First-principles data

Task: estimate the r2SCAN+rVV10 result for the etch step *RhF3 + *F → RhF4(g) (the Rh is an adatom, and takes F from the terrace) on Rh(111) with a terrace F density of 1.0 per nm² (simulation cell with a 0.99 nm² cross-section parallel to the surface) (remark: r2SCAN+rVV10's magnetism here may be an artefact).
Answer: Rh-F distance at the transition state (a bond that the reaction forms) 2.60 Å, Rh-F distance at the transition state (a bond that the reaction breaks, shorter of two) 2.79 Å, Rh-F distance at the transition state (a bond that the reaction breaks, longer of two) 4.89 Å and lower bound on the transition state's imaginary frequency 158 cm-1